DFT results

Crystal  Symmetry  Method  Result
NbBO4  I-4  r2SCAN+SOC  spin-orbit-induced spin splitting in the valence band 0.00 meV; conduction band spin-splitting energy 71 meV
tetragonal W$_2$GaSi$_3$  P4mm, no. 99  DFT (r2SCAN)  ρλ along the worst axis 43.3 ×10⁻¹⁶ Ω m²
FeRh2Pt6  P42/mnm  DFT (r2SCAN)  electronic density of states at the Fermi level N(E$_F$) 0.83 per eV per atom
monoclinic barium cerium niobate  C2/m, no. 12  r2SCAN+U  shortest Nb–O bond length 2.00 angstrom; shortest Ce–O bond length 2.36 angstrom; shortest Ba–O bond length 2.70 angstrom
hexagonal Hf$_2$BiP  P6$_3$/mmc, no. 194  DFT (r2SCAN)  ω$_p$ 2.48 eV; rms band velocity at the Fermi level 4.65 ×10⁵ m/s; product of electrical resistivity ρ and carrier mean free path λ 41.9 ×10⁻¹⁶ Ω m²; lowest free-carrier plasma energy 2.35 eV; maximum plasma frequency 2.55 eV; product of resistivity and electron mean free path along the most favourable axis 39.6 ×10⁻¹⁶ Ω m²
tetragonal Mn$_2$Co$_4$GaAl  P4/mmm, no. 123  DFT (r2SCAN)  compression modulus 194 GPa
hexagonal YZrNi$_2$P$_2$  P6$_3$/mmc, no. 194  DFT (r2SCAN)  ratio of absorption cross-section to particle volume for a small sphere suspended in water at wavelengths of 400 to 700 nm 14 μm²/μm³; ratio of absorption cross-section to particle volume for a small sphere suspended in water at wavelengths of 700 to 1350 nm 6.1 μm²/μm³
orthorhombic Y$_4$GaSnN  Cmcm, no. 63  DFT (r2SCAN)  elastic stiffness constant C$_{44}$ 36.1 GPa; elastic stiffness constant C$_{55}$ 69.0 GPa; elastic stiffness constant C$_{66}$ 38.7 GPa
rhombohedral La$_4$MgAgZn$_2$  R$\bar{3}$m, no. 166  DFT (r2SCAN)  V$_{zz}$(Zn) 0.28 ×10²¹ V/m²; η$_Q$(Zn) 0.00; abs(C$_Q$) for Zn 0.813 MHz; frequency of the uppermost Zn NQR line 0.244 MHz
AgZnF3  Pm-3m  hybrid DFT (HSE06)  calculated minimum direct energy gap 4.57 eV; calculated band gap with SOC 3.81 eV
cubic NbWMoCr  F$\bar{4}$3m, no. 216  DFT (r2SCAN)  Nb 4d partial density of states at the Fermi level per eV per Nb atom 0.24; W 5d partial density of states at the Fermi level per eV per W atom 0.31; Mo 4d partial density of states at the Fermi level per eV per Mo atom 0.48; Cr 3d partial density of states at the Fermi level per eV per Cr atom 0.92
WFe4Al5  P4/mmm  DFT (r2SCAN)  color coordinate L* 78; CIELAB a* 1; CIELAB b* 3; CIE 1976 a,b chroma 4